According to r2SCAN+SOC, the (110) surface of La₈Ag₂Al intermetallic [C2/m] (4.9 Å slab) has a work function of 2.82 eV.

According to rVV10, a two-dimensional structure of niobium tungsten sulfide (Nb₂WS₆) [C2/m] (2-layer slab) has a work function of 5.73 eV.

At the DFT-LDA level, the (101) surface of barium iron silicide (BaFe₂Si₂) [I4/mmm] (11.4 Å slab) (remark: doubtful) shows a work function of 3.90 eV.

At the MVS level, Y₃CBi (10-10) [P6₃/mmc] (17.5 Å slab) shows a work function of 3.52 eV.